DFT results

compound  space group  functional  magnetization M [Bohr magnetons per atom]
Fe₂Co₃  I4/mmm  r2SCAN  2.3
cubic Sr₃Al₂O₆  -  r²SCAN+rVV10  0.0
C₇H₄OClF  P2₁/c  HSE06+D3  0.0
CaNi₄As₂  P4₂/mnm  r2SCAN  0.0
Cu3Ru4O12  Im-3  r2SCAN  0.4
Ni₂Ge  Pnma  r2SCAN  0.0
Cs₂Ni₂CoSe₄  P1̄  HSE06  0.1
Cu₂MnGeTe₄  I4̄2m  r2SCAN  0.0